compound & space group & method & energy above the convex hull [meV/atom] & E$_{coh}$ per atom [eV/atom] & density [g cm⁻³] & spin-orbit-corrected formation energy per atom [eV/atom] \\
\hline
orthorhombic RbAuS & Cmcm, No. 63 & r2SCAN+rVV10 & 0.0 & 3.43 & 6.05 & -0.841 \\